{"formula": "HfMoRu", "sg": "P2/m", "xc": "DFT (r2SCAN)", "net spin moment [μB per atom]": 0.00}
{"formula": "VCrPt4", "sg": "Pmmn, orthorhombic", "xc": "DFT (PBEsol)", "net spin moment [μB per atom]": 0.00}
{"formula": "Ti3NbP5", "sg": "Pmmn", "xc": "r2SCAN+rVV10", "remark": "the magnetic order is undecided", "net spin moment [μB per atom]": 0.13}
{"formula": "ReMn2GeC", "sg": "P4/mmm, tetragonal", "xc": "DFT (r2SCAN)", "net spin moment [μB per atom]": 0.00}
{"formula": "Sb4Te3", "sg": "P-3m1, trigonal", "xc": "r2SCAN+rVV10", "net spin moment [μB per atom]": 0.00}
{"formula": "ThMn2Ni3", "sg": "Cmmm, orthorhombic", "xc": "DFT (r2SCAN)", "net spin moment [μB per atom]": 0.00}
{"formula": "Al2B3O7(OH)", "sg": "Fmm2, orthorhombic", "xc": "DFT (r2SCAN)", "net spin moment [μB per atom]": 0.00}
{"formula": "AuGe2BO6", "sg": "C2, monoclinic", "xc": "DFT (r2SCAN)", "net spin moment [μB per atom]": 0.00}
{"formula": "Ni4Pd11CdSe2", "sg": "P4/mmm, tetragonal", "xc": "DFT (r2SCAN)", "remark": "the magnetic order is undecided", "net spin moment [μB per atom]": 0.24}
{"formula": "VCoPd", "sg": "I4mm, tetragonal", "xc": "DFT (r2SCAN)", "net spin moment [μB per atom]": 0.18}
{"formula": "γ-copper(I) bromide", "xc": "r2SCAN-L", "net spin moment [μB per atom]": 0.00}
{"formula": "Nb2V3Sb4", "sg": "C2/m, monoclinic", "xc": "DFT (r2SCAN)", "net spin moment [μB per atom]": 0.00}
{"formula": "BiCu3O4", "sg": "Ibam, orthorhombic", "xc": "r2SCAN+rVV10", "net spin moment [μB per atom]": 0.00}
{"formula": "Mg4V3O7", "sg": "I4/mmm, tetragonal", "xc": "r2SCAN+U", "net spin moment [μB per atom]": 0.00}
{"formula": "Pd5Te", "sg": "P6322, hexagonal", "xc": "DFT (PBEsol)", "net spin moment [μB per atom]": 0.00}
{"formula": "C49 titanium digermanide", "xc": "DFT (r2SCAN)", "net spin moment [μB per atom]": 0.00}
{"formula": "RbK2ZrTeBrF4", "sg": "I4mm, tetragonal", "xc": "DFT (r2SCAN)", "net spin moment [μB per atom]": 0.00}
{"formula": "LaRuF7", "sg": "Cmmm, orthorhombic", "xc": "r2SCAN+rVV10", "remark": "the magnetic order is undecided", "net spin moment [μB per atom]": 0.00}
{"formula": "Mg3SnP2Se2", "sg": "Pmc21, orthorhombic", "xc": "DFT (r2SCAN)", "net spin moment [μB per atom]": 0.00}
{"formula": "Ti2Mn2FeSn", "sg": "P-3m1, trigonal", "xc": "DFT (r2SCAN)", "net spin moment [μB per atom]": 0.95}
{"formula": "Be15Si2P10", "sg": "Imm2, orthorhombic", "xc": "DFT (r2SCAN)", "net spin moment [μB per atom]": 0.00}
{"formula": "HgCd2", "sg": "I4/mmm, tetragonal", "xc": "DFT (r2SCAN)", "net spin moment [μB per atom]": 0.00}
{"formula": "Li5Mn7O16", "sg": "Pnnm, orthorhombic", "xc": "r2SCAN+U", "net spin moment [μB per atom]": 0.79}
{"formula": "BaIn2ZrSe6", "sg": "P-1, triclinic", "xc": "DFT (r2SCAN)", "net spin moment [μB per atom]": 0.00}